First-principles data

| Crystal | Space group | System | Functional | Remark | Result |
|---|---|---|---|---|---|
| sudburyite (PdSb) | - | (11-20)-oriented surface, 6.1 Å slab | PBEsol | doubtful | density of states within about 0.2 eV of the Fermi energy 0.682 states/eV per atom |
| NbCrP (niobium chromium phosphide) | Pnma | (0 0 1)-oriented surface, 3.7 Å slab | PBE+rVV10L | - | density of states within about 0.2 eV of the Fermi energy 0.970 states/eV per atom; highest spin magnetic moment among all atomic sites 0.427 Bohr magnetons |